DFT results

Within scalar-relativistic r²SCAN, an isolated system of one neutral lithium atom and one neutral germanium atom (lowest-energy state found, with respect to the isolated atoms) (remark: not checked against measurements) is found to have a pair interaction energy at an interatomic distance of 1.3 Å of 6.904 eV, a pair interaction energy at an interatomic distance of 1.4 Å of 4.808 eV, a pair interaction energy at an interatomic distance of 1.5 Å of 2.866 eV, a pair interaction energy at an interatomic distance of 1.6 Å of 1.399 eV, a pair interaction energy at an interatomic distance of 1.8 Å of -0.464 eV and a pair interaction energy at an interatomic distance of 2 Å of -1.393 eV.
Within DFT (r2SCAN), an O atom (bonded to 1 Ga and 2 Zn; 3.61 Å from the defect) at interstitial H (charge -1; as a hydroxyl; nearest metals Zn at 2.5 Å, In at 2.6 Å, Zn at 2.6 Å, In at 3.0 Å and Zn at 3.0 Å) in low-density amorphous structure of InGaZnO₄ at 4.75 grams per cubic centimetre (remark: such values missed their lab check; a learned potential made the glass; it may ionize in a larger cell; metals trap two of the electrons, and in HSE06 such forms are almost never as stable as charge +1) is found to have an electric quadrupole coupling constant C_Q of the O-17 nucleus of 4.62 MHz and an electric field gradient asymmetry parameter of 0.71.
Within r²SCAN+rVV10, the P21/c monoclinic phase of Hf₀.₅Zr₀.₅O₂ with La dopants at 6.25% of cation sites and charge-neutralizing O vacancies at 1.56% of sites (zero stress, one Hf₁₅Zr₁₅La₂O₆₃ special quasirandom structure (SQS)) is found to have a density (ρ) of 7.874 g/cc and an effective infrared-active mode frequency of 333 cm⁻¹.
The reaction O-H* + RuO4 → O* and (RuO4·H)* on TiN(111), with a full layer of O in the places of the next N, and H on one O in three (0.93 nm² cell) was studied in optB88-vdW//r²SCAN+rVV10 (remark: not checked against measurements), where its reaction energy from the separated reactants to the adsorbed products equals -4.08 eV.
Within B2GP-PLYP-D3(BJ)//ωB97X-D3(BJ), gaseous BH(NHMe)2 (name: bis(methylamino)borane) is found to have a vertical IE of 8.45 eV.
Within B3LYP-D4/C-PCM, the second transition state in the aqueous cleavage of the Si-O bond of Si(OH)3-OHf(OH)3 (a cluster model of a silicate of Hf) by water (3 further explicit waters, in pure water, associative path; at this point: Si-O breaks) is found to have an internuclear distance of the scissile Si–O bond to the leaving group of 2.256 angstrom and an imaginary frequency magnitude of 175 cm⁻¹.
wurtzite ZnO with Mg on 66.7% of the cation sites ((0001) film at -1% biaxial strain, one quasi-random Mg32Zn16O48 cell) was studied in DFT (PBEsol) (remark: not checked against measurements), where its kt² equals 14.0 %.
Within DFT (LDA), rutile TiO2 with 3 Ga for Ti and 3 Ta for Ti in 8 formula units (one quasi-random cell, stress-free, space group Imm2, the ideal rutile cell's axes a ≤ b) (remark: not checked against measurements; undoped rutile TiO2 comes out much too soft; includes local shifts around the defects) is found to have a mean Ti polar displacement along the a axis of 0.000 angstrom, a mean polar displacement Δ_Ti along b of 0.000 angstrom, an average polar shift of Ti in the c direction of 0.114 angstrom and an ionic polarization calculated from formal charges of 4.2 μC cm⁻².
A H_O center in monoclinic HfO₂ (threefold-coordinated O site, +1 charge state) was studied in hybrid DFT (HSE06), where its distance between H and its nearest O neighbour equals 2.42 angstrom, its H–O stretching force constant for the nearest O atom equals 2.1 eV/Å², its interatomic distance r_H–O (2nd nearest O) equals 2.46 angstrom and its H–O stretching force constant for the 2nd nearest O atom equals 2.1 eV/Å².
Within ωB97X-D3(BJ), gaseous TaF4(SMe)⁺ (doublet, cation of: tetrafluoro(methanethiolato)tantalum) is found to have a Hirshfeld charge on Ta of 1.11 e, a Hirshfeld atomic charge of each F of -0.14 e, a Hirshfeld charge on the methanethiolato ligand of 0.44 e, a Hirshfeld spin population on the Ta atom of 0.03, a Hirshfeld atomic spin population of each F of 0.01 and a Hirshfeld spin population on the methanethiolato ligand of 0.95.
Within a collision-limit estimate on PBE0-D3(BJ) with Lindemann falloff, the gas-phase reaction WF3 → WF2 + F (remark: not checked against measurements; spin-orbit coupling is treated only roughly; a ground state's spin is unsure) is found to have a log k upper limit (base 10, k in s⁻¹) at 300 °C and 100 Pa N₂ of -35.3.
A surface Rh atom (bonded to 9 Rh, and to W of the adsorbate; 0.1 Å above the adsorbate-free surface's top heavy atom) beside intact adsorbed WF6 on clean Rh(111) (adsorbed at an areal density of 1.01/nm²) was studied in r²SCAN+rVV10, where its minimum Rh–Rh bond length equals 2.69 angstrom, its longest Rh–Rh bond length equals 2.75 angstrom and its Rh–W(ads) bond length equals 2.35 angstrom.
ZnCl2 adsorbed on hydroxylated bixbyite In2O3(111), with 3.4 bridging OH per nm² (coverage 0.56 per nm², intact) was studied in ωB97M-V//r²SCAN+rVV10 (remark: not checked against measurements; a bond of the surface opens), where its adsorption energy, defined as E(adsorbate/surface) − E(surface) − E(free adsorbate) equals -2.42 eV.
TiF₄ on hydroxylated monoclinic ZrO₂(1̄11) with 4.5 bridging OH per nm² (coverage 0.75 × 10¹⁴ cm⁻², molecular state) was studied in ωB97M-V//r²SCAN+rVV10 (remark: not checked against measurements; a bond of the surface opens), where its adsorption energy, defined as E(adsorbate/surface) − E(surface) − E(free adsorbate) equals -3.13 eV.
Within DD-r²SCAN, interstitial Ta in beta-Si3N4 (space group P63/m) (in its lowest form at each charge) (remark: the supercell may bias an open shell's anisotropy; not checked against measurements) is found to have a lowest eigenvalue of the elastic dipole tensor in charge state +1, with the Fermi level at the VBM (positive for lattice expansion) of 1.0 eV, an intermediate principal value of the force dipole tensor (elastic dipole, positive for dilation of the crystal) in the +1 charge state, EF at the valence band top of 8.1 eV and a largest eigenvalue of the defect force-dipole tensor at charge +1, with the Fermi level at the valence band edge (positive when the defect expands the lattice) of 10.3 eV.
Within DFT (PBEsol), a 3-atom Pd cluster on α-cristobalite SiO2(101) with 4.9 single silanols per nm² (lowest form found, unreacted with the surface) (remark: the same calculation in r2SCAN+rVV10 missed its lab check; rests on an intact structure that is metastable against reacting with the surface; a cluster changed between flat and heaped in this method; the flat form isn't level) is found to have a per-atom dissociation energy of the supported cluster into isolated adatoms of 0.38 eV, a binding energy of one atom to the rest of the adsorbed cluster, relative to an isolated adatom (positive if bound) of 0.75 eV, a formation energy per atom with respect to bulk metal of 2.47 eV and an energy released per atom on forming the adsorbed cluster from free gas-phase atoms (positive if exothermic) of 1.98 eV.
Within PBEsol (partly with r²SCAN force constants) + T-matrix and Boltzmann transport, a Sb_As center in cubic BAs (space group F4̄3m, No. 216) (defect conc. 1E20/cm³, charge 0) (remark: the same calculation in r2SCAN missed its lab check) is found to have an average phonon-defect scattering rate at 1.5 THz due to the mass difference only of 0.11 ns⁻¹, an average phonon-defect scattering rate at 2 THz due to the mass difference only of 0.43 ns⁻¹, an average phonon-defect scattering rate at 3 THz due to the mass difference only of 4.3 ns⁻¹, an average phonon-defect scattering rate at 4 THz due to the mass difference only of 37 ns⁻¹, an average phonon-defect scattering rate at 6 THz due to the mass difference only of 23 ns⁻¹ and an average phonon-defect scattering rate at 8 THz due to the mass difference only of 27 ns⁻¹.
a lone ruthenium adatom on a pseudomorphic Rh monolayer film on Ir(111) was studied in RPBE (remark: not checked against measurements; the added element's arrangement is assumed), where its activation energy for adatom hopping along the easiest direction equals 0.199 eV.
Within a collision-limit estimate on ωB97M-V//PBE0-D3(BJ), the gas-phase reaction TaI3 → TaI2 + I (remark: not checked against measurements; a ground state's spin is unsure) is found to have an upper limit of log10 k∞ (k∞ in s⁻¹) at 200 °C of -18.7, an upper limit of log10 k∞ (k∞ in s⁻¹) at 300 °C of -12.7 and an upper limit of log10 k∞ (k∞ in s⁻¹) at 400 °C of -8.5.
Within DFT (PBEsol), Ru5 cluster adsorbed on clean RuO₂(110) (most stable three-dimensional or standing geometry) (remark: the slab's magnetism may be an artefact) is found to have a minimum intra-cluster Ru-Ru bond length of 2.23 angstrom, a shortest interatomic distance to O in the surface of 1.91 angstrom, a total Bader charge of the cluster of 1.89 e, a μ_spin(cluster), Hirshfeld of 0.9 μB and a cluster–support adhesion energy, E_adh (gas-phase cluster fixed in the adsorbed geometry as reference, positive for binding) of 11.26 eV.
perovskite CaTiO3 with 7 Zr for Ti in 8 formula units (one quasi-random cell, stress-free, space group P-1, pseudocubic axes a ≤ b ≤ c) was studied in DFT (PBEsol) (remark: the same calculation in PBEsol on the r2SCAN+rVV10 structure missed its lab check), where its ε∞ along a equals 4.80, its bb component of the electronic dielectric tensor equals 4.87 and its clamped-ion dielectric constant in the c direction equals 4.89.
Within DFT (r2SCAN), an O atom (bonded to 3 In; to 4 In without the defect; 3.74 Å from the defect) at interstitial H (charge +1; as a hydroxyl; nearest metals In at 2.6 Å, In at 2.6 Å, Ga at 2.7 Å, In at 3.1 Å and Zn at 3.2 Å) in amorphous mixed oxide of indium, gallium and zinc in the atomic proportions 10:1:1 (remark: such values missed their lab check; a learned potential made the glass; the sign means little, as η is near 1) is found to have an electric quadrupole coupling constant C_Q of the O-17 nucleus of 4.49 MHz and an electric field gradient asymmetry parameter of 0.91.
the gas-phase reaction NHCl2 → NHCl + Cl was studied in a collision-limit estimate on r²SCAN-D4//PBE0-D3(BJ) (remark: not checked against measurements), where its upper limit of log10 k∞ (k∞ in s⁻¹) at 200 °C equals -3.8, its upper limit of log10 k∞ (k∞ in s⁻¹) at 300 °C equals -0.2 and its upper limit of log10 k∞ (k∞ in s⁻¹) at 400 °C equals 2.3.
Within a collision-limit estimate on PBE0-D3(BJ), the gas-phase reaction RhCp(CO)(PMe3) → RhCp(PMe3) + CO (remark: not checked against measurements; a ground state's spin is unsure) is found to have an upper limit of log10 k∞ (k∞ in s⁻¹) at 200 °C of -9.7, an upper limit of log10 k∞ (k∞ in s⁻¹) at 300 °C of -4.8 and an upper limit of log10 k∞ (k∞ in s⁻¹) at 400 °C of -1.3.
Within a mean-field microkinetic model on RPBE//rev-vdW-DF2 (worse than guessing on published processes), the three-pulse thermal ALD process for CoSi₂ with CoCl₂ first, SiCl₄ second and H₂ third on Si-terminated CoSi₂(111) (doses: 10 Pa for 2 s then 100 Pa for 10 s then 100 Pa for 10 s, with 5 s purges) (remark: this model missed its lab check; growth from the precursor alone may be false; some by-products' volatility is assumed; saturation is unsure, as dense layers rebuild the surface; no growth of CoSi2; that may be false, as this functional puts deposition too far uphill; not yet steady) is found to have a net Co GPC at 100 °C of 0.00 atoms/nm² and a net Si GPC at 100 °C of 0.00 atoms/nm².
Within r²SCAN+rVV10, one Zr atom on free-standing graphene with a divacancy whose 4 rim atoms each carry one H (where it lands) (remark: this method missed its lab check) is found to have an atom–sheet distance, measured from the sheet's mid-plane of 1.08 angstrom.
ThSi2-type BaGe₂ (cell and coordinates from the r²SCAN meta-GGA) was studied in r²SCAN+SOC + Boltzmann transport with a constant mean free path (remark: not checked against measurements), where its relative resistivity change in a transverse magnetic field (orbital effect, averaged over three axes, B times mean free path of 100 T nm) equals 3.2 %, its relative resistivity change in a transverse magnetic field (orbital effect, averaged over three axes, B times mean free path of 1000 T nm) equals 76 %, its longitudinal orbital MR ratio [ρ(B) − ρ(0)]/ρ(0) at Bℓ = 100 T nm, three-axis mean equals 1.5 % and its longitudinal orbital MR ratio [ρ(B) − ρ(0)]/ρ(0) at Bℓ = 1000 T nm, three-axis mean equals 26 %.
Within hybrid DFT (HSE06), an Alᵢ center in 2H-AlN (charge +2, spin 1/2, about C3v symmetry, nucleus: N with 4 Al at 1.88 to 1.90 Å, 4.72 Å from the atom with the most spin, mean of 3 alike) (remark: this charge is never the stable one) is found to have a CQ(¹⁴N) of 0.09 MHz, a Voronoi atomic spin population ρ of 0.004 electrons, a s-orbital spin population in the atom's PAW sphere of 0.001 electrons and a p-projected spin magnetization within the atom's PAW sphere of 0.001 electrons.
Within transition-state theory on optB88-vdW//r²SCAN+rVV10, the reaction Mo(NtBu)2(NMe2)2 → Mo(NtBu)(NMe2)2* + NtBu* (Mo(NtBu)2(NMe2)2 = bis(tert-butylimido)bis(dimethylamido)molybdenum) at a full inhibitor layer of trimethoxy(propyl)silane (bound by Si(nPr)(OMe)3 → SiC5H13O2* + CH2O* + ½ H2; 2.0 per nm²) on clean Mo(110) (1.54 nm² surface unit cell, gas-phase pressure of 10 Pa) (remark: not checked against measurements; from a constrained structure, not a true saddle; its electronic state is in doubt; the final products' energy is unknown; with estimated vibrations) is found to have a log10 of the site-normalised net rate (s⁻¹) at 150 °C, parallel reactions not considered of -74.3, a log10 of the site-normalised net rate (s⁻¹) at 250 °C, parallel reactions not considered of -61.4 and a log10 of the site-normalised net rate (s⁻¹) at 350 °C, parallel reactions not considered of -52.5.
Within r²SCAN-D4//ωB97X-D3(BJ), the gas-phase dissociative ionization e⁻ + MoCl4(NCMe)2 → MoCl4(NCMe) + MeCN⁺ + 2 e⁻ (NCMe: acetonitrile) (remark: not checked against measurements) is found to have a thermochemical threshold at 0 K of 12.26 eV.
Within LAK on r²SCAN geometries, Sn-doped SiGe (F-43m, 2.2×10²⁰ cm⁻³, 0.926% of Ge sites substituted) (chemically ordered alloy, periodic neutral impurities, r2SCAN lattice of the undoped host, spin-orbit coupling neglected) (remark: the same calculation in HSE06 missed its lab check) is found to have a calculated Δ(EC − EV) on doping for the host-like band edges of -0.007 eV.
Within B2GP-PLYP-D3(BJ)//ωB97X-D3(BJ), the gas-phase dissociative ionization e⁻ + Se(NEtMe)(OH) → Se(NEtMe)⁺ + OH + 2 e⁻ (remark: not checked against measurements) is found to have a thermochemical threshold at 0 K of 10.03 eV.